Computed values

Formula & Space group & Case & Functional & Result \\
\hline
WSi$_{3}$C$_{4}$ & Amm2, orthorhombic & -4.5% biaxial strain in (001), no Poisson relaxation & GFN1-xTB (tight binding) & mean density of states in a window of roughly ±0.2 eV centred on E$_{F}$ 0.081 states/eV per atom; strain energy per atom 69.26 meV per atom; ⟨σ$_{∥}$⟩ (tension positive) -23.07 GPa \\
Ni$_{3}$Sc$_{2}$Y & P4/mmm, tetragonal & - & rev-vdW-DF2 & mean density of states in a window of roughly ±0.2 eV centred on E$_{F}$ 0.684 states/eV per atom \\